Q: What does DFT-PBEsol give for the neutral Fe vacancy in TiMnFePt intermetallic (F-43m) (simulation box of 32 atoms)?
A: The avg. 1NN radial relaxation around the defect (+ outward, − inward) is -0.041 Å and the maximum change in position of a host atom is 0.049 Å.

Task: estimate the DFT-HSE06 result for a neutral Rb vacancy in Rb2NaNbOF5 (I4mm) (30-atom cell, from the pure elements) (remark: doubtful: it includes the strain energy of another functional's geometry).
Answer: formation energy E_f 0.82 eV

Task: estimate the DFT (LDA) result for CuAsTe3 (Cmc21) (remark: doubtful: it includes the strain energy of another functional's geometry).
Answer: formation enthalpy 0.09 eV per atom

Task: estimate the DFT (LDA) result for a sheet of TiMn2S6 (C2/m) (2 layers).
Answer: DOS within ~0.2 eV of E_F 0.350 states/eV per atom, degree of spin polarisation around E_F -29.10 % and highest spin moment of any atom 2.665 μ_B

Task: estimate the DFT-PBEsol result for the neutral As vacancy (site 2 of 2) in Ga4As3Sb (Pmm2) (simulation box of 32 atoms) (remark: doubtful: the moment doesn't fit the electron count, so bands are partly filled on this k-mesh).
Answer: M_tot per cell 0.704 μ_B and highest spin moment of any atom 0.055 μ_B

Q: What does DFT-PBEsol give for HfZrN2 (C2/m) (remark: without LO-TO splitting)?
A: The ω_max(Γ) is 657 cm⁻¹.

Task: estimate the DFT (LDA) result for a (0 0 1)-oriented surface of Mg3PdIn intermetallic (C2/m) (d_slab = 8.7 Å) (remark: doubtful: it includes the strain energy of another functional's geometry).
Answer: E_surf 0.90 J/m^2

Q: What does DFT-r2SCAN give for Ge6Si5C (Pm)?
A: The DOS within ~0.4 eV of E_F is 0.054 states/eV per atom.